First-principles data

CoPt3GeSi3 [Pm, monoclinic]; r²SCAN (remark: doubtful: it includes the strain energy of another functional's geometry); formation energy: -0.58 eV per atom
Sc3Ga3WO12 [R3]; optB86b-vdW; formation energy: -2.76 eV per atom
MoAl5 [P6322, hexagonal]; LDA (remark: doubtful: it includes the strain energy of another functional's geometry); formation energy: -0.25 eV per atom
EuRhSi [Pnma]; PBE+U; formation energy: -0.67 eV per atom
NbSSe [P-3m1]; vdW-DF-cx; formation energy: -1.11 eV per atom
Ni3Sn2Bi2 [C2/m, monoclinic]; r²SCAN; formation energy: -0.01 eV per atom
TiSSe [P3m1, trigonal]; rev-vdW-DF2; formation energy: -1.35 eV per atom
Nb2CoNi [Pmmm, orthorhombic]; PET-OMat-S (machine-learned potential); formation energy: -0.09 eV per atom
ordered Hf0.75Ti0.25Ge [Cmmm, orthorhombic]; PBEsol; formation energy: -0.61 eV per atom
LiNbF3 [P63/mmc, hexagonal]; PBEsol; formation energy: -2.01 eV per atom
Ta4Pb4C5Ge3 [P3m1]; PET-OMat-S (machine-learned potential) (remark: doubtful: it includes the strain energy of another functional's geometry); formation energy: 0.80 eV per atom
PbCdSeTe [P3m1, trigonal]; LDA; formation energy: -0.27 eV per atom
Nd2CrSbO6 [I4mm]; PBE+U; formation energy: -2.68 eV per atom
Ca3AlNbO7 [I4mm]; PBEsol; formation energy: -3.03 eV per atom
VPtS4 [P2/m]; RPBE (remark: doubtful: it includes the strain energy of another functional's geometry); formation energy: -0.36 eV per atom
GaSbO4 [P3121]; PBE; formation energy: -1.40 eV per atom
ZrV6N7 [R-3, rhombohedral]; PET-OMat-S (machine-learned potential); formation energy: -1.12 eV per atom
InGa5Al2As8 [Cm]; PBEsol; formation energy: -0.31 eV per atom
W2TaSnS8 [P-6m2, hexagonal]; r2SCAN+rVV10 (remark: doubtful: it includes the strain energy of another functional's geometry); formation energy: -0.79 eV per atom
ZrVN2 [P4/mmm, tetragonal]; LDA (remark: doubtful); formation energy: -1.63 eV per atom
TiNb2CN2 [P3m1, trigonal]; PBEsol; formation energy: -1.19 eV per atom
Bi2InSbS6 [R3m, rhombohedral]; r2SCAN+rVV10 (remark: doubtful: it includes the strain energy of another functional's geometry); formation energy: -0.50 eV per atom
Mg2SbCl [R3m, rhombohedral]; MACE-MPA-0 (machine-learned potential); formation energy: -0.69 eV per atom
KCoVO4 [Pnma, orthorhombic]; PBE+U; formation energy: -2.04 eV per atom